{"formula": "As2 Nb1 Ta1", "sg": "#44", "xc": "r²SCAN", "shear modulus (VRH average) [GPa]": 98.76, "Young's modulus (Voigt–Reuss–Hill average) [GPa]": 250.4, "VRH Poisson's ratio": 0.268, "polycrystalline longitudinal elastic wave velocity vl [km/s]": 5.564, "polycrystalline transverse sound velocity [km/s]": 3.133, "elastic Debye temperature θD [K]": 399.9}
{"formula": "LiScRhSb", "sg": "F-43m", "xc": "PET-OMAD-S (machine-learned potential)", "shear modulus (VRH average) [GPa]": 51.50, "Young's modulus (Voigt–Reuss–Hill average) [GPa]": 133.9, "elastic constant C11 [GPa]": 148.3, "elastic constant C12 [GPa]": 93.70, "elastic constant C44 [GPa]": 78.69, "VRH Poisson's ratio": 0.300}
{"formula": "SrMgIn2", "sg": "Fm-3m", "xc": "GGA-PBEsol", "shear modulus (VRH average) [GPa]": 13.53, "Young's modulus (Voigt–Reuss–Hill average) [GPa]": 36.15, "elastic constant C11 [GPa]": 55.02, "elastic constant C12 [GPa]": 27.47, "elastic constant C44 [GPa]": 13.38, "VRH Poisson's ratio": 0.336}
{"formula": "Ba2 Hf1 S4", "sg": "#139", "xc": "GGA-PBEsol", "shear modulus (VRH average) [GPa]": 32.48, "Young's modulus (Voigt–Reuss–Hill average) [GPa]": 83.29, "elastic constant C11 [GPa]": 137.4, "elastic constant C12 [GPa]": 24.74, "elastic constant C13 [GPa]": 31.86}
{"formula": "Au2 Co1 Ni1 Sn8", "sg": "#139", "xc": "MACE-MPA-0 (machine-learned potential)", "shear modulus (VRH average) [GPa]": 19.47, "Young's modulus (Voigt–Reuss–Hill average) [GPa]": 53.78, "maximum phonon frequency at Γ (simulation cell) [1/cm]": 157.8, "formation energy referenced to the P4/mmm phases of CoAuSn4 and NiAuSn4 [meV per atom]": 0.890, "VRH Poisson's ratio": 0.381, "polycrystalline longitudinal elastic wave velocity vl [km/s]": 3.425}
{"formula": "Al1 Au1 Hf1", "sg": "#187", "xc": "PET-OMat-S (machine-learned potential)", "shear modulus (VRH average) [GPa]": 65.24, "Young's modulus (Voigt–Reuss–Hill average) [GPa]": 167.2, "ΔE (vs. F-43m phase) [meV per atom]": -37.33, "VRH Poisson's ratio": 0.281, "polycrystalline longitudinal elastic wave velocity vl [km/s]": 4.188, "polycrystalline transverse sound velocity [km/s]": 2.310}
{"formula": "CsLi2SeCl", "sg": "I4mm", "xc": "PET-OMAD-S (machine-learned potential)", "shear modulus (VRH average) [GPa]": 12.94, "Young's modulus (Voigt–Reuss–Hill average) [GPa]": 31.43, "elastic constant C11 [GPa]": 49.87, "elastic constant C12 [GPa]": 2.42, "elastic constant C13 [GPa]": 7.13, "elastic constant C33 [GPa]": 33.34}
{"formula": "In4 P3 Sb1", "sg": "#160", "xc": "GGA-PBEsol", "shear modulus (VRH average) [GPa]": 26.34, "Young's modulus (Voigt–Reuss–Hill average) [GPa]": 68.64, "elastic constant C11 [GPa]": 97.45, "elastic constant C12 [GPa]": 41.62, "elastic constant C13 [GPa]": 33.88, "elastic constant C33 [GPa]": 109.4}
{"formula": "Ga4 In3 P7", "sg": "#160", "xc": "PET-OMat-S+D3(BJ) (machine-learned potential)", "shear modulus (VRH average) [GPa]": 37.74, "Young's modulus (Voigt–Reuss–Hill average) [GPa]": 96.44, "elastic constant C11 [GPa]": 127.1, "elastic constant C12 [GPa]": 45.55, "elastic constant C13 [GPa]": 39.66, "elastic constant C33 [GPa]": 148.2}
{"formula": "trigonal K2SiH6", "xc": "PET-OMat-S+D3(BJ) (machine-learned potential)", "shear modulus (VRH average) [GPa]": 16.30, "Young's modulus (Voigt–Reuss–Hill average) [GPa]": 39.94, "elastic constant C11 [GPa]": 58.45, "elastic constant C12 [GPa]": 14.37, "elastic constant C13 [GPa]": 10.83, "elastic constant C33 [GPa]": 35.78}
{"formula": "Ru4 Ta1 Ti3", "sg": "#47", "xc": "MACE-MPA-0 (machine-learned potential)", "shear modulus (VRH average) [GPa]": 82.66, "Young's modulus (Voigt–Reuss–Hill average) [GPa]": 221.3, "VRH Poisson's ratio": 0.339, "polycrystalline longitudinal elastic wave velocity vl [km/s]": 5.771, "polycrystalline transverse sound velocity [km/s]": 2.849, "elastic Debye temperature θD [K]": 387.4}
{"formula": "Al4 Co1 Ir2 Ni1", "sg": "#65", "xc": "MACE-MPA-0 (machine-learned potential)", "shear modulus (VRH average) [GPa]": 101.4, "Young's modulus (Voigt–Reuss–Hill average) [GPa]": 262.6, "VRH Poisson's ratio": 0.295, "polycrystalline longitudinal elastic wave velocity vl [km/s]": 5.935, "polycrystalline transverse sound velocity [km/s]": 3.202, "elastic Debye temperature θD [K]": 454.9}
{"formula": "Au1 Ga1 Hf4", "sg": "#97", "xc": "PET-MAD-S 1.6 (machine-learned potential)", "shear modulus (VRH average) [GPa]": 61.45, "Young's modulus (Voigt–Reuss–Hill average) [GPa]": 156.9, "elastic constant C11 [GPa]": 193.5, "elastic constant C12 [GPa]": 74.43, "elastic constant C13 [GPa]": 72.47, "elastic constant C33 [GPa]": 231.3}
{"formula": "Al3B3P4As2", "sg": "P3m1", "xc": "PET-OMAD-S (machine-learned potential)", "shear modulus (VRH average) [GPa]": 55.01, "Young's modulus (Voigt–Reuss–Hill average) [GPa]": 139.3, "elastic constant C11 [GPa]": 163.1, "elastic constant C12 [GPa]": 54.96, "elastic constant C13 [GPa]": 57.66, "elastic constant C33 [GPa]": 241.9}
{"formula": "Cd2 S1 Se4 Zn3", "sg": "#160", "xc": "Stillinger-Weber (force field)", "shear modulus (VRH average) [GPa]": 32.46, "Young's modulus (Voigt–Reuss–Hill average) [GPa]": 83.31, "elastic constant C11 [GPa]": 115.9, "elastic constant C12 [GPa]": 43.48, "elastic constant C13 [GPa]": 37.76, "elastic constant C33 [GPa]": 107.8}
{"formula": "Bi1 Cs1 Li4 Rb1 Sb1", "sg": "#25", "xc": "DFT-LDA", "shear modulus (VRH average) [GPa]": 11.81, "Young's modulus (Voigt–Reuss–Hill average) [GPa]": 29.30, "maximum phonon frequency at Γ (simulation cell) [1/cm]": 410.2, "formation energy referenced to the Pmm2 phases of CsRbLi4Sb2 and CsRbLi4Bi2 [meV per atom]": 0.355, "VRH Poisson's ratio": 0.241, "polycrystalline longitudinal elastic wave velocity vl [km/s]": 2.901}
{"formula": "monoclinic InNbO4", "xc": "GGA-PBEsol", "shear modulus (VRH average) [GPa]": 64.87, "Young's modulus (Voigt–Reuss–Hill average) [GPa]": 173.2, "VRH Poisson's ratio": 0.335, "polycrystalline longitudinal elastic wave velocity vl [km/s]": 6.468, "polycrystalline transverse sound velocity [km/s]": 3.225, "elastic Debye temperature θD [K]": 469.8}
{"formula": "Al1 Cd3 Ga2 Sb3 Te3", "sg": "#8", "xc": "GGA-PBEsol", "shear modulus (VRH average) [GPa]": 21.29, "Young's modulus (Voigt–Reuss–Hill average) [GPa]": 55.36, "maximum phonon frequency at Γ (simulation cell) [1/cm]": 292.1, "formation energy referenced to the R3m phases of CdAlSbTe and CdGaSbTe [meV per atom]": 1.066, "VRH Poisson's ratio": 0.300, "polycrystalline longitudinal elastic wave velocity vl [km/s]": 3.666}
{"formula": "Hf2 Se4 Ta1 Te2", "sg": "#12", "xc": "r2SCAN+D3(BJ)", "shear modulus (VRH average) [GPa]": 22.11, "Young's modulus (Voigt–Reuss–Hill average) [GPa]": 53.21, "VRH Poisson's ratio": 0.204}
{"formula": "Cl4 H2 K1 Rb1", "sg": "#97", "xc": "DFT-LDA", "shear modulus (VRH average) [GPa]": 10.06, "Young's modulus (Voigt–Reuss–Hill average) [GPa]": 26.04, "maximum phonon frequency at Γ (simulation cell) [1/cm]": 1180, "VRH Poisson's ratio": 0.294, "polycrystalline longitudinal elastic wave velocity vl [km/s]": 3.739, "polycrystalline transverse sound velocity [km/s]": 2.019}
{"formula": "La1 O2 Rb1", "sg": "#194", "xc": "MACE-MPA-0 (machine-learned potential)", "shear modulus (VRH average) [GPa]": 32.78, "Young's modulus (Voigt–Reuss–Hill average) [GPa]": 83.61, "elastic constant C11 [GPa]": 143.1, "elastic constant C12 [GPa]": 51.92, "elastic constant C13 [GPa]": 23.10, "elastic constant C33 [GPa]": 95.32}
{"formula": "Al1 Nb1 Rh1 W1", "sg": "#99", "xc": "PET-MAD-S 1.6 (machine-learned potential)", "shear modulus (VRH average) [GPa]": 62.90, "Young's modulus (Voigt–Reuss–Hill average) [GPa]": 170.4, "elastic constant C11 [GPa]": 249.4, "elastic constant C12 [GPa]": 190.7, "elastic constant C13 [GPa]": 149.1, "elastic constant C33 [GPa]": 277.4}
{"formula": "Cl3 P1", "sg": "#173", "xc": "PBEsol+D3(BJ)", "shear modulus (VRH average) [GPa]": 4.57, "Young's modulus (Voigt–Reuss–Hill average) [GPa]": 11.81, "elastic constant C11 [GPa]": 15.29, "elastic constant C12 [GPa]": 5.33, "elastic constant C13 [GPa]": 8.31}
{"formula": "Ba2AgP", "sg": "R3m", "xc": "GGA-PBEsol", "shear modulus (VRH average) [GPa]": 11.74, "Young's modulus (Voigt–Reuss–Hill average) [GPa]": 30.29, "elastic constant C11 [GPa]": 39.80, "elastic constant C12 [GPa]": 19.30, "elastic constant C13 [GPa]": 15.71}